Simulation summary

At the HSE06, with r2SCAN's spin-orbit correction level, AsTeCl [R3m] (light: 520, lifetime: 1, gap: HSE06, bands: semilocal) shows a computed cell absorber Eg of 1.56 eV.